When Sr₂SiO₄ (Fddd, #70) is calculated with DFT-PBEsol, the electron band mass is 0.42 m0. We ran r2SCAN+D3(BJ) on a free-standing 2D crystal of ruthenium selenide (RuSe₂) (C2/m, #12) (number of layers: 1) and found that its cleavage energy is 0.4 J/m2. When Tl₃SbAs₂Te₆ (C2/m, #12) is calculated with DFT-PBEsol (remark: doubtful: the gap is so narrow that the bands may be inverted), the direction-averaged hole mass m_h (harmonic mean) is 0.170 m0. We ran DFT-HSE06 on a (110) thin film of Ni-Al compound NiAl₅ (slab thickness of about 8 Å) and found that its density of electronic states g(E) within roughly 0.2 eV on either side of the Fermi level is 0.351 states/eV per atom. We ran DFT-r2SCAN on Ag-site Au (Au_Ag) (site 2 of 5) in Sr-La-Ag compound SrLaAg₁₀ (Pmmm, #47) (1-in-20 replacement) and found that its unit-cell parameter a is 4.614 angstrom, its lattice constant b is 5.655 angstrom, its unit-cell parameter c is 9.848 angstrom, its mean dopant–neighbour distance over the 8 closest atoms is 2.856 angstrom and its relative change in mean atomic volume is -0.052 %. We ran r2SCAN+SOC on the Pd-In compound Pd₄In₃ (R3̄, #148) and found that its density of electronic states g(E) within roughly 0.4 eV on either side of the Fermi level is 0.354 states/eV per atom. When a neutral Te monovacancy (V_Te) in silver mercury tin telluride (Ag₂HgSnTe₄) (I4̄2m, #121) (supercell size: 32 atoms, reference: pure elements) is calculated with r2SCAN+D3(BJ)-ATM+SOC (remark: doubtful: it includes the strain energy of another functional's geometry), the E_f is 1.2 eV. When BaRhBiO6 (P312) is calculated with DFT-PBEsol, the lowest q = 0 optical phonon frequency ν_opt (minus sign if imaginary) is 87.19 cm^-1. We ran optB86b-vdW on a (0001) thin film of Fe-Al compound Fe₂Al (approximately 10 Å thick, {111} in cubic notation, with cobalt replacing the outermost iron) and found that its density of electronic states g(E) within roughly 0.2 eV on either side of the Fermi level is 0.911 states/eV per atom, its electron spin polarization in an energy window around E_F is -49.91 % and its maximum local spin moment is 2.100 μB. When S substituting for O (site 7 of 8) in SrZrP2O8 (P-1) (1 in 32) is calculated with DFT-HSE06, the theoretical widest band gap in the vicinity of the Fermi level is 4.961 eV and the theoretical electronic gap between occupied and empty levels is 4.961 eV. When the (10-10) surface of La2Rh3Zn (P63/mmc) (14.5 Å film) is calculated with r2SCAN+SOC, the work function is 2.8 eV. We ran N12 on a neutral Ge monovacancy (V_Ge) (site 2 of 4) in Pt₃Ni₅Ge₅Si₃ (Cm, #8) (supercell size: 32 atoms, reference: pure elements) (remark: doubtful: it includes the strain energy of another functional's geometry) and found that its E_f is 2.2 eV. When the Ir-Ni-Pd compound IrNi₂Pd₃ (Amm2, #38) is calculated with DFT-r2SCAN, the theoretical density is 12.74 g/cm^3, the mean nearest-neighbour distance is 2.564 angstrom, the unit-cell parameter a is 4.413 angstrom, the lattice constant b is 2.710 angstrom, the unit-cell parameter c is 13.71 angstrom and the average distance between Ni and its 12 nearest neighbours is 2.651 angstrom. We ran DFT-HSE06 on O-site Cl (Cl_O) (next to 2 Cu) in calcium copper oxide (Ca₂CuO₃) (Immm, #71) (1-in-15 replacement) and found that its substitution energy is 2.5 eV. We ran DFT-HSE06 on Fe substituting for Ru in NaBa3RuO6 (R-3c) (1 in 4) (remark: not the ground state; doubtful: two programs disagree under PBEsol) and found that its maximum local spin moment is 2.916 μB. We ran DFT-HSE06 on RhPt3Al4 (R3) and found that its density of electronic states g(E) within roughly 0.4 eV on either side of the Fermi level is 0.363 states/eV per atom. We ran DFT-HSE06 on the (001) facet of ThPo₂Br₂ (C2/m, #12) (film thickness 13.5 Å) (remark: doubtful: it includes the strain energy of another functional's geometry) and found that its γ_surf is 0.0 J/m2. We ran rev-vdW-DF2 on As substituting for Sb (4-fold site) in Ca2IrNi4Sb3 (C222) (1 in 9) and found that its density of electronic states g(E) within roughly 0.4 eV on either side of the Fermi level is 0.841 states/eV per atom. When strontium magnesium platinum germanide (SrMg₂PtGe) (I4mm, #107) is calculated with DFT-HSE06, the theoretical band-gap energy is 0.0 eV. When a neutral Sb monovacancy (V_Sb) (site 2 of 2) in In₂Al₅As₅Sb₂ (Cm, #8) (supercell size: 42 atoms, reference: pure elements) is calculated with DFT-r2SCAN, the E_f is 3.5 eV. We ran DFT-PBEsol on neutral Sb on the P site (Sb_P) in In₃PSb₂ (P3̄m1, #164) (supercell size: 24 atoms, reference: pure elements) and found that its E_f is 0.3 eV. When a neutral Te monovacancy (V_Te) (site 2 of 2) in Ge₆SSe₃Te₂ (P3m1, #156) (supercell size: 36 atoms, reference: pure elements) is calculated with DFT-HSE06 (remark: doubtful: it includes the strain energy of another functional's geometry), the E_f is 2.4 eV. We ran r2SCAN+D3(BJ) on a sheet of MoReS3Se (P2/m) (1 layer) and found that its cleavage energy is 0.5 J/m2. When neutral Al on the Pd site (Al_Pd) in La-Ir-Pd-Al compound La₂Ir₃PdAl₄ (P4̄m2, #115) (supercell size: 40 atoms, reference: pure elements) is calculated with DFT-r2SCAN, the E_f is 1.3 eV.